{"compound": "Al4 As3 B2 P3", "space_group": "P3m1", "method": "r2SCAN meta-GGA", "remark": "doubtful", "static k value": 10.4}
{"compound": "Ag2 Ba1 F8 Ti1", "space_group": "P2/m", "system": "+1.5% biaxial strain in the (100) plane, other dimensions held", "method": "r2SCAN meta-GGA", "static k value": 10.7}
{"compound": "Ag1 Al2 Cu1 O4", "space_group": "P6̄m2", "system": "-2.4% biaxial strain in the (0001) plane", "method": "r2SCAN meta-GGA", "static k value": 9.8}
{"compound": "N2 O3 Ti3", "space_group": "Cmcm", "method": "r2SCAN meta-GGA", "static k value": 39.5}
{"compound": "Ag1 Cu1 Hg1 I4", "space_group": "I4̄", "method": "r2SCAN+D3(BJ)", "remark": "doubtful", "static k value": 8.8}
{"compound": "HP-bismuth oxide", "system": "+1.6% biaxial strain in the (0001) plane", "method": "DFT (PBEsol)", "static k value": 44.0, "experimental value": "unstrained Bi2O3 (P21/c): static permittivity 40"}
{"compound": "LiAgAl2Se4", "space_group": "I-42m", "method": "r2SCAN meta-GGA", "static k value": 7.6}
{"compound": "Rb2TiBr6", "space_group": "I4/m", "method": "DFT (PBEsol)", "static k value": 9.9}